Simulation summary

MoS2 bilayer in the fully eclipsed AA configuration (AbA AbA), out-of-plane pressure of 4 GPa, stacking labeled bottom to top, anions in uppercase | optB86b-vdW (remark: not checked against measurements; sensitive to the choice of valence shells) | generalised stacking-fault enthalpy measured from the AbA BcB registry: 194.66 meV per unit cell | spacing of the atomic planes bounding the van der Waals gap: 3.285 Å